* Ga2SeS, sheet: HSE06@PBE calculated bandgap energy 3.1 eV